formula & system & theory & remark & mean energy of the lowest majority-spin W d level in the conduction band (above the valence band edge) [eV] & bottom of the lowest majority-spin W d level in the conduction band (above the valence band edge) [eV] & top of the lowest majority-spin W d level in the conduction band (above the valence band edge) [eV] & occupation of the lowest majority-spin W d state in the CB [%] & share on W of the lowest majority-spin W d level in the conduction band [%] \\
\hline
W-doped In2O3 (Ia-3, 9.5×10²⁰ cm⁻³, 3.12% of In sites substituted) & neutral dopant in a periodic supercell, site coordinated by 6 O, undoped r2SCAN lattice parameters, site symmetry 2, without SOC & r2SCAN & not checked against measurements; another form is close in energy, and other methods may prefer it & 2.66 & 2.59 & 2.72 & 100 & 67 \\
InGaZnO4:W (R3m, 25% substitution on the Ga site, [W] = 3.1×10²¹ cm⁻³) & periodically doped crystal, Ga and Zn segregated by layer, neutral dopants in a C_s configuration, cell held at the pristine r2SCAN size and shape, no spin-orbit interaction & LAK on r2SCAN geometries & not checked against measurements; another form is close in energy, and other methods may prefer it; its carriers are neither clearly free nor bound & 2.37 & 2.00 & 2.50 & 100 & 69 \\